Calculated properties

With RPBE on rescaled r2SCAN geometries, we obtain for a self-supporting film (orientation (0001), thickness 1.3 nm) of tantalum mononitride (TaN) (P-6m2, hexagonal) (thickness 9 atomic layers, two Ta-terminated surfaces, plus an ordered top-side O adlayer, areal density 6.7 at./nm²) (remark: a slightly lower magnetic state may exist) a N(EF) per atom of the conductor of 0.338 states/(eV atom).